compound & system & functional & remark & ²⁹Si isotropic hf coupling (Axx + Ayy + Azz)/3 [MHz] & anisotropic part b of the silicon-29 hyperfine interaction (where A∥ = a + 2b) [MHz] \\
\hline
4H-SiC & germanium-for-silicon substitution next to a boron-for-silicon substitution, 4H polytype, charge 0, spin 1/2, on the hexagonal site of Si and the hexagonal site of Si, about C1 symmetry, nucleus: Si with 4 C at 1.86 to 1.90 Å, 1.86 Å from the atom with the most spin & HSE06 & the isotropic part lacks core polarization & 28.7 & 0.75 \\
beta-Si3N4 & iridium-for-silicon substitution, charge 0, spin 1/2, about Cs symmetry, nucleus: Si with 4 N at 1.69 to 1.74 Å, 3.13 Å from the atom with the most spin, mean of 2 alike & PBEsol on HSE06 geometries & the isotropic part lacks core polarization & -30.1 & -1.77 \\
zircon-type HfSiO4 & titanium-for-hafnium substitution next to a nitrogen-for-oxygen substitution, charge 0, spin 1/2, about Cs symmetry, nucleus: Si with 3 O at 1.62 to 1.63 Å and 1 N at 1.73 Å, 1.73 Å from the atom with the most spin & DD-PBE0 on HSE06 geometries & the isotropic part lacks core polarization & 32.8 & 1.15 \\
zinc-blende Si0.5Ge0.5 & yttrium-for-silicon substitution, an ordered alloy, charge 0, spin 1/2, about Cs symmetry, nucleus: Si with 4 Ge at 2.39 to 2.40 Å, 5.5 Å from the atom with the most spin, mean of 3 alike & r2SCAN on HSE06 geometries & sensitive to the k-mesh; rough, as it's sensitive to the k-mesh; the isotropic part lacks core polarization & -25.4 & -3.64 \\
diamond cubic Si & substitutional tin atom next to a substitutional sulfur atom, charge +1, spin 1/2, about C3v symmetry, nucleus: Si with 4 Si at 2.35 to 2.36 Å, 3.86 Å from the atom with the most spin, mean of 3 alike & DD-PBE0 on HSE06 geometries & probably depends on the cell's size; the isotropic part lacks core polarization & -6.34 & -0.52 \\
alpha-quartz SiO2 & oxygen monovacancy next to a sulfur-for-oxygen substitution, charge +1, spin 1/2, about C1 symmetry, nucleus: Si with 3 O at 1.61 to 1.62 Å and 1 S at 2.10 Å, 3.45 Å from the atom with the most spin & HSE06 & this charge is never the stable one; the isotropic part lacks core polarization & -31.7 & -2.21 \\